r2SCAN molecular dynamics run on Ge(100)-(2×1), with one SH and one H on each dimer, and every SH on the same side of the row, recoil ejection of GeH from the surface, kick along the outward normal to the group GeH as a whole, which has 3 Ge-Ge bonds to the surface and whose Ge lies 2.34 Å below the highest atom, 1.28 nm² cell at 0 K, one trajectory after a recoil of 7.901 eV finished: restoring force on the GeH group at t = 13.06 fs = 3.22 eV/Å, restoring force on the GeH group at t = 23.64 fs = 4.00 eV/Å, restoring force on the GeH group at t = 39.04 fs = 2.56 eV/Å, restoring force on the GeH group at t = 56.64 fs = 1.05 eV/Å, restoring force on the GeH group at t = 77.33 fs = 1.05 eV/Å, restoring force on the GeH group at t = 99.96 fs = 0.88 eV/Å